Calculated properties

SiMe4 adsorbed on bare Cu(111), coverage 1.14 per nm², intact
functional: r²SCAN+rVV10
nearest nonbonded approach of adsorbate H to surface Cu: 2.37 Å